dissociation of adsorbed SiHCl into SiH* and Cl* on Si-terminated t-MoSi₂(112) (tetragonal) was studied in optB88-vdW//rev-vdW-DF2 (remark: the same calculation in rev-vdW-DF2 missed its lab check), where its forward barrier Ea,fwd, referenced to the adsorbed reactant equals 0.28 eV.

Within DFT-r2SCAN, a substitutional nitrogen impurity (N_O) in an amorphous oxide of In and Zn in the atomic ratio 2:1 (site: O, original bond lengths: O–Zn 2.07 and 2.10 Å, O–In 2.17 and 2.32 Å) (remark: a learned potential made the glass; not checked against measurements, and a related check on crystals missed; a single hole may be bound too weakly; one site in one model) is found to have a charge-state transition level (+/0) under the CBM of 0.51 eV and a charge-state transition level (+/0) referenced to the VBM of 0.37 eV.

Within PBEsol on r2SCAN+rVV10 geometries, a vacancy of oxygen at the 180-degree domain wall on (010) in polar orthorhombic (Pca21) Hf₀.₅Zr₀.₅O₂ (with the tetragonal pattern reversed and the polar layers in register, which is locally Pbca, cations ordered in planes that alternate along c, charge +1, defect at (0.25, 0.25, 0.25) of the non-polar parent's cell, 4-fold O site, one defect per 53 Å² of wall) (remark: not checked against measurements; uncorrected for its images' field, which can attract the wall) is found to have an Eb to the domain wall (positive if attractive) of -0.001 eV and a magnitude of the energy change of the defect from one domain to the other of 0.014 eV.

Within rev-vdW-DF2//r2SCAN+rVV10, the reaction ZnEt2 → ZnC2H5* + C2H5* (ZnEt2 = diethylzinc) on clean Mo(110) (slab cell with a surface area of 1.12 nm²) (remark: r2SCAN+rVV10 missed its lab check on barriers; from a constrained structure, not a true saddle) is found to have an activation energy from the adsorbed state of 1.95 eV and a transition-state energy referenced to the reactants at infinite separation of 0.28 eV.

Within HSE06-D3(BJ)//r2SCAN+rVV10, butanal adsorbed on amorphous HfO₂ with 6.7×10¹⁴ OH/cm² (slab cell with a surface area of 1.19 nm²) (remark: not checked against measurements; one patch of a glass that a learned potential made) is found to have an E_ads of the molecule (negative = bound) of -1.23 eV.

Within r2SCAN+rVV10, the reaction HF(g) → HF(surface, split or whole) on initially bare rutile TiO2(110), after adsorbing 1.7 HF per nm² (1.15 nm² cell) (remark: not checked against measurements; a rebuilt layer, which a real surface needn't reach; sensitive to the slab's thickness) is found to have a ΔEr averaged over coverage from 0 to this value of -1.69 eV and a mean ΔE_rxn from 0.9 nm⁻² up to this coverage of -1.67 eV.

Within RPBE//rev-vdW-DF2, the reaction SiHI2* → SiHI* + I* on Si-terminated C49-TiSi2(021) (axes a < c < b) (remark: not checked against measurements; the surface itself rearranges) is found to have a reaction energy with each species adsorbed separately of -0.98 eV.

Within CCSD(T)//PBE0-D3(BJ), the gas-phase reaction Si(NHMe)(OMe)3 → SiH(OMe)3 + HN=CH2 (remark: not checked against measurements) is found to have a one-step activation enthalpy at 298 K of 331.7 kJ/mol.